DFT results

When an O atom (bonded to 1 Ga and 2 Zn at 1.82 to 1.97 Å) in a-InGaZnO4 (cooling rate 270 K/ps) (sample 2, generated by quenching, no defect introduced) is calculated with r2SCAN (remark: such values missed their lab check; a learned potential made the glass), the ¹⁷O NMR quadrupolar coupling parameter C_Q is 4.43 MHz and the η_Q is 0.32.